- Cl6 Cs1 K1 Pb2 (R3): r²SCAN+rVV10 volume 33.7 Å³ per atom